RPBE on r2SCAN geometries run on TaB2 (P6/mmm, #191), interstitial Ni diffusion (remark: not checked against measurements) finished: energy of the true interstitial above the lowest form, where it takes a host atom's site = 2.82 eV
optB86b-vdW on r2SCAN geometries run on WC (P-6m2), Ta migration by the interstitial mechanism (remark: not checked against measurements) finished: energy of the true interstitial above the lowest form, where it takes a host atom's site = 0.89 eV